Task: estimate the harmonic transition-state theory on rev-vdW-DF2 result for CH₃NH* dissociation to CH₃N* and H* on the Mo/N termination of β-Mo₂N(001) (remark: this method missed its lab check on barriers).
Answer: log10 of the forward rate constant in s⁻¹ (200 °C) 2.5, log10 of the forward rate constant in s⁻¹ (300 °C) 4.4, log10 of the forward rate constant in s⁻¹ (400 °C) 5.7 and log10 of the backward rate constant in s⁻¹ (300 °C, per site at unit coverages) -0.3

Q: What does B2GP-PLYP-D3(BJ)//ωB97X-D3(BJ) give for gas-phase negative ion formation via e⁻ + RuFCl₃ → RuFCl₂ + Cl⁻ (remark: not checked against measurements; a ground state's spin is unsure; an electronic state is unsure)?
A: The thermochemical threshold energy at 0 K is -1.04 eV.

Q: What does r²SCAN give for an O atom (bonded to 2 Ga and 1 Zn; 2.94 Å from the defect) at an O vacancy (charge 0; the missing O was bonded to 1 Ga and 3 Zn; nearest metals Zn at 1.5 Å, Ga at 1.5 Å, Zn at 2.0 Å, Zn at 2.3 Å and Zn at 3.4 Å) in amorphous oxide with a metal composition of In:Ga:Zn = 1:3:6 (remark: such values missed their lab check; a learned potential made the glass)?
A: The quadrupole coupling C_Q of ¹⁷O is 5.75 MHz and the field-gradient asymmetry η is 0.55.

Task: estimate the transition-state theory on HSE06-D3(BJ)//r2SCAN+rVV10 result for the reaction O-[C5H13O2Si]* + HfI4 → O-HfI3* + [C5H13O2Si]I at a full inhibitor layer of trimethoxy(propyl)silane (bound by Si(nPr)(OMe)3 + H* → SiC5H13O2* + CH4O; 2.8 per nm²) on amorphous SiO2 with 4.1 OH per nm² (1.45 nm² cell, gas at 10 Pa) (remark: not checked against measurements; a higher saddle may lie on the way; an unconfirmed saddle; one patch of a glass that a learned potential made; the slab has a lower form; with estimated vibrations).
Answer: log10 of the rate constant of the reaction from the adsorbed state in s⁻¹ (250 °C) -13.5

Q: What does HSE06 give for the V(Al)-V(O) associate in θ-aluminium oxide (charge +2, spin 3/2, on the Al site with 4 O at a mean 1.77 Å and the O site with 3 Al at a mean 1.83 Å, about Cs symmetry, nucleus: O with 2 Al at 1.90 to 1.91 Å, with the most spin) (remark: the ground state is unsure)?
A: The principal ¹⁷O hyperfine value (smallest in size) is 28.6 MHz, the principal ¹⁷O hyperfine value (middle in size) is 29.2 MHz, the principal ¹⁷O hyperfine value (largest in size) is -104 MHz and the core-polarization part of the isotropic ¹⁷O hyperfine coupling is 37.7 MHz.

Q: What does PBEsol on HSE06 geometries give for Zn on Si's site next to a vacancy of Si in diamond cubic Si (Fd-3m) (charge -2, spin 1, about C3v symmetry, nucleus: Si with 3 Si at 2.33 to 2.36 Å and 1 Zn at 2.38 Å, 4.33 Å from the atom with the most spin, mean of 3 alike) (remark: the isotropic part lacks core polarization)?
A: The isotropic ²⁹Si hyperfine coupling a is -10.7 MHz and the axial ²⁹Si hyperfine coupling b (A∥ = a + 2b) is -2.50 MHz.

Q: What does r²SCAN give for an In atom (bonded to 4 O; 3.37 Å from the defect) at an O vacancy (charge +2; the missing O was bonded to 2 In and 1 Ga; nearest metals Ga at 2.1 Å, In at 2.5 Å, In at 2.5 Å, Ga at 2.6 Å and Ga at 3.3 Å) in amorphous InGaZnO4 (remark: such values missed their lab check, which had only other elements; a learned potential made the glass; the sign means little, as η is near 1)?
A: The quadrupole coupling C_Q of ¹¹⁵In is 178 MHz and the field-gradient asymmetry η is 0.95.

Q: What does PBEsol give for an ordered alloy with C on 1 of 8 Al sites in AlN (P63mc) (wurtzite structure, neutral Al7CN8 cell of symmetry P3m1, in tension along [0001], other stresses relaxed) (remark: not checked against measurements; earlier instabilities weren't tested)?
A: The change in the ideal tensile strength from the pure host's is -33.5 %.

Q: What does scalar-relativistic r2SCAN give for the isolated neutral He–Hg diatomic system (lowest state found, V(r)/(Z_1Z_2e²/4πε_0r)) (remark: not checked against measurements)?
A: The screening function (2.4 Å apart) is 0.000280, the screening function (2.6 Å apart) is 0.000163, the screening function (2.8 Å apart) is 9.31e-05 and the screening function (3 Å apart) is 5.2e-05.

Q: What does r²SCAN give for interstitial Mo in a-Si:H with 10 at.% H (charge state +1, averaged over the lowest-energy site in each cell) (remark: a learned potential made the glass; charge or spin leaves the guest in some cells)?
A: The net spin moment is 1 μB.

Q: What does PBEsol give for the loosely packed step along the [112̄] direction on the (111) facet of cubic metallic rhodium (Fm3̄m, No. 225) (unreconstructed monatomic step, vicinal (243) surface, terrace width 8.0 Å, Rh atom with coordination number 6 (cutoff 3.20 Å))?
A: The outward displacement from the bulk site (normal to the vicinal surface) is -0.15 Å, the mean change in its bond lengths from the bulk is -2.7 % and the centre of its occupied d states (relative to the Fermi level) is -2.20 eV.

Task: estimate the a mean-field microkinetic model on RPBE//rev-vdW-DF2 (worse than guessing on published processes) result for thermal atomic layer deposition of molybdenum on Mo(110) from bis(cyclopentadienyl)molybdenum dihydride followed by O₂ and then NH₃ (doses: 10 Pa for 2 s then 100 Pa for 10 s then 100 Pa for 10 s, with 5 s purges) (remark: this model missed its lab check; the model has no sink for the precursor's carbon, so any that stays limits growth; saturation is unsure, as dense layers rebuild the surface; self-limited growth, with solid Mo4O11 favoured).
Answer: net Mo growth per cycle (200 °C) 1.4 atoms/nm²

Q: What does RPBE on rescaled rev-vdW-DF2 geometries give for the Si-terminated IrSi(011) surface with one Si atom at 2.7 Å depth replaced by I (b < a < c setting) (remark: the same calculation in rev-vdW-DF2 missed its lab check on pure metals; a whole plane shifted sideways, so it may depend on the slab's size)?
A: The substitution energy (I taken from gaseous HI minus ½ H2, Si returned to solid Si) is 4.52 eV.

Task: estimate the B3LYP-D4/C-PCM result for the intermediate in the aqueous cleavage of the Ga-O bond of Ga(OH)2(H2O)-OSn(OH)3 (a cluster model of an oxide of In, Ga, Zn or Sn, such as IGZO or ITO) by HF2⁻ (3 further explicit waters, etchant at 1 mol/L, a path on which the metal first binds the new group; at this point: with the bond whole and a new group other than water on the metal).
Answer: Ga-O distance (bond to the leaving group) 1.942 Å, Ga-F distance (new bond) 1.925 Å and angle between the new bond and the bond to the leaving group 90 degrees

Task: estimate the r2SCAN-D4//ωB97X-D3(BJ) result for gaseous MoSF2 (name: difluorosulfidomolybdenum) (remark: the singlet is spin-contaminated, so the true gap may differ much).
Answer: electronic energy of the singlet relative to the triplet 0.18 eV

Task: estimate the rev-vdW-DF2 result for Co(CH₂CHCH₂)* → Co* + CH₂CHCH₂* on the Co(0001) surface (remark: this method missed its lab check; no saddle, as the path falls straight to the products).
Answer: energy of the proposed path's top above the adsorbed reactant 0.22 eV

Task: estimate the harmonic transition-state theory on rev-vdW-DF2 result for the reaction Ir(EtCp)(cod)* → Ir(cod)* + (EtCp)* on Ir(111) precovered with 1.2 (EtCp) per nm² (1.61 nm² cell, cod: 1,5-cyclooctadiene) (remark: this method missed its lab check on clean surfaces' barriers; the barrier may be too high, as the path starts above the reactants' lowest state; the saddle is mainly another motion than the bond's breaking; may be too fast, as any rise to the separated fragments isn't counted).
Answer: log10 of the forward rate constant in s⁻¹ (200 °C) -0.6, log10 of the forward rate constant in s⁻¹ (300 °C) 1.7 and log10 of the forward rate constant in s⁻¹ (400 °C) 3.4

Q: What does HSE06 + transition-state theory with r2SCAN prefactors give for interstitial H in amorphous In-Zn-O with an In/Zn atomic ratio of 2/1 (remark: a learned potential made the glass; the activation energy is too high, to judge by measurements)?
A: The standard deviation over samples of the activation energy of the defect's diffusivity (charge +1, 100 to 400 °C) is 0.20 eV.

Task: estimate the r²SCAN result for an interstitial H defect in the near-interface region of an Al₂O₃/4H-SiC(0001) stack (2.5 Å into the 4H-SiC from interface 1, the Si face, (0001), of 4H-SiC against Al2O3, bonded to 1 C + 1 Si at charge +1, bonded to 3 Si at charge -1, Fermi level at the VBM of 4H-SiC, against H2 molecules) (remark: one site in one model; its depth differs with its charge; not checked against measurements).
Answer: formation energy (charge +1) 0.66 eV

Q: What does transition-state theory on rev-vdW-DF2//r2SCAN+rVV10 give for the reaction AlMe3 → AlMe2* + Me* (AlMe3 = trimethylaluminium) at a full inhibitor layer of acetic acid (bound by AcOH → C2H3O2* + ½ H2; 6.7 per nm²), less one molecule per cell, on Cu(111) (clean surface) (supercell area 1.48 nm², p_gas = 10 Pa) (remark: not checked against measurements; from a constrained structure, not a true saddle; the inhibitors move aside, over an unknown barrier; the true top may be higher; with estimated vibrations)?
A: The log10 of the net rate per site in s⁻¹, ignoring competing reactions (150 °C) is 0.1, the log10 of the net rate per site in s⁻¹, ignoring competing reactions (250 °C) is 0.0 and the log10 of the net rate per site in s⁻¹, ignoring competing reactions (350 °C) is 0.0.

Q: What does PBE0-D3(BJ)//ωB97X-D3(BJ) give for the gas-phase dissociative electron attachment e⁻ + YH(OEt)2 → Y(OEt)2 + H⁻ (remark: not checked against measurements)?
A: The thermochemical threshold energy at 0 K is 2.15 eV.

Task: estimate the r²SCAN result for the Σ13 (510)[001] symmetric tilt grain boundary in C11b WSi2 (remark: not checked against measurements).
Answer: grain boundary energy 1.796 J/m² and excess volume per area 0.19 Å

Task: estimate the rev-vdW-DF2//r2SCAN+rVV10 result for the reaction HfCl4 → HfCl3* + Cl* at a full inhibitor layer of ethanethiol (bound by EtSH + OH* → C2H5S* + H2O; 3.3 per nm²) on amorphous HfO₂ with 6.7 OH/nm² (lateral cell area: 1.19 nm²) (remark: not checked against measurements; one patch of a glass that a learned potential made; the top may be a constrained point on the way into the layer).
Answer: transition-state energy (relative to the separated reactants) -0.06 eV and shift of the transition-state energy by the inhibitor (inhibited less uninhibited surface, each at its best site) 1.70 eV

Q: What does HSE06 (relaxed in HSE06) give for an interstitial N2 molecule in amorphous In-Ga-Zn oxide (In:Ga:Zn = 2:1:2) (at a site beside a void where it rests at charge 0 as an N2 molecule, with N bonded to In at 2.48 Å, and N bonded to Zn at 2.38 Å, Fermi level at the conduction band minimum, against N2 gas) (remark: a learned potential made the glass; not checked against measurements; without dispersion; one site in one model; includes a lasting rearrangement of the glass)?
A: The formation energy (charge 0) is 1.55 eV.

Q: What does HSE06 + one-dimensional multiphonon theory give for Tiᵢ in 4H-carborundum (spin-polarized, total moment 2 μB at charge state +2 and 3 μB at charge state +1) (remark: other routes probably dominate; depends on where the coupling is taken; such values missed their lab check badly, and real capture can be far faster)?
A: The direct multiphonon capture cross-section at 300 K (electron capture at charge +2) is 7.5e-20 cm², the direct multiphonon capture cross-section at 150 K (electron capture at charge +2) is 1e-19 cm², the direct multiphonon capture cross-section at 450 K (electron capture at charge +2) is 9.5e-20 cm², the direct multiphonon capture coefficient at 300 K (electron capture at charge +2) is 1.5e-12 cm³/s and the activation energy of the capture cross-section near 300 K (electron capture at charge +2) is 0.00 eV.

Q: What does r2SCAN+rVV10 give for the reaction Ru(dmbd)(CO)3 → Ru(dmbd)(CO)2* + CO* (Ru(dmbd)(CO)3 = tricarbonyl(2,3-dimethylbutadiene)ruthenium) at a full inhibitor layer of pyridine (bound by pyridine → pyridine*; 2.5 per nm²), less one molecule per cell, on Ru(0001) (clean surface) (lateral cell area: 1.57 nm²) (remark: not checked against measurements)?
A: The reaction energy (from the separated reactants to the adsorbed products) is -4.35 eV.

Task: estimate the RPBE on rescaled r2SCAN geometries result for an excess chlorine atom in a-Ta₃₆Si₁₄N₅₀ (not ZPE-corrected, mean across cells) (remark: not checked against measurements; leaves out a cell with no converged saddle; for H in metallic glasses such barriers are mostly above the measured ones; a learned potential made the glass).
Answer: activation energy of permeation (per atom, from Cl2 gas) 4.04 eV

Q: What does r2SCAN+rVV10 give for acetylacetone (enol) adsorbed on β-Si3N4(0001) with 6.0 OH and 6.0 NH per nm² (coverage 0.67 per nm², intact) (remark: the surface is metastable, as it has a lower form)?
A: The net Bader charge on the adsorbate is 0.05 e and the vacuum level shift on adsorption is -0.84 eV.

Task: estimate the HSE06 on r2SCAN+rVV10 geometries result for Y-doped wurtzite GaN with Y on 41.7% of cation sites (cell relaxed to zero stress, single Ga₂₈Y₂₀N₄₈ SQS, lowest-energy polarization inversion path found with no imposed uniformity, 48 f.u.).
Answer: calculated band gap (at the transition state) 2.7 eV

Q: What does rev-vdW-DF2 give for SiCl₂N(CH₃)₂(ads) → N(CH₃)₂(ads) + SiCl₂(ads) on NiSi₂(111) with Si termination (remark: not checked against measurements)?
A: The reaction energy (each species adsorbed separately) is 0.14 eV.

Q: What does RPBE on rescaled r2SCAN geometries give for an excess oxygen atom in a-Ru₅₀Ta₅₀ (in one cell, at the highest saddle of the easiest endless path, with nearby atoms Ta 2.01, Ta 2.05, Ru 2.11, Ru 2.29 Å away, without zero-point energy) (remark: not checked against measurements; for H in metallic glasses such barriers are mostly above the measured ones; a learned potential made the glass)?
A: The activation energy of permeation (per atom, from triplet O2 gas) is -0.98 eV and the activation energy of diffusion is 1.69 eV.

Q: What does PBEsol ΔSCF on HSE06 geometries give for a Si atom (bonded to 1 O at 1.64 Å and 3 Si at 2.31 to 2.36 Å; bonded to the added O; 2.1 Å into the Si from the interface) at interstitial O (charge 0; 0.9 Å into the Si from the interface) in a stack of (001)Si/Si₄O₅N₂ structure (remark: atoms' shifts narrowly missed their lab check; one small model of the interface; the frozen core made Si's shifts 12% too large in test molecules)?
A: The core-level Si 2p binding-energy shift (relative to the same atom without the defect) is 0.66 eV, the initial-state part of the Si 2p shift (relative to the same atom without the defect) is 0.36 eV and the final-state (screening) part of the Si 2p shift (relative to the same atom without the defect) is 0.30 eV.